Simulation summary

GGA-PBE gives the point defect Te_Bi in Ga₂SbBi (R3m, No. 160) (25% Te) a lattice constant a of 4.482 Å, a lattice constant c of 22.11 Å, a mean distance from the doped site to its 4 nearest neighbours of 2.821 Å and a change in volume per atom of 1.051 %.